DFT results

With linear response in r2SCAN, we obtain for BaLa5In2 (space group P4/mmm) (spin-orbit: if heavy) an electron-phonon coupling strength from r²SCAN with any correction for spin-orbit interaction of 2.83.